1. BN [F-43m], interstitial Cl: HSE (remark: a lower state may be missing; a further charge may be stable; this method missed its lab check) lowest stable charge state q -1 e
2. CuAu-ordered GaAlAs2, chlorine substitutional on arsenic, an ordered alloy: r²SCAN with HSE06 band edges (remark: a charge may not be stable; a further charge may be stable) lowest stable charge state q -1 e
3. ferroelectric orthorhombic HfO2, lanthanum substitutional on hafnium: DD-RSH-CAM (remark: this method missed its lab check) lowest stable charge state q -1 e
4. Si2ON2 [Cmc2_1], niobium substitutional on silicon: DD-RSH-CAM (remark: the carriers may be the host's own; a charge may not be stable; this method missed its lab check) lowest stable charge state q -3 e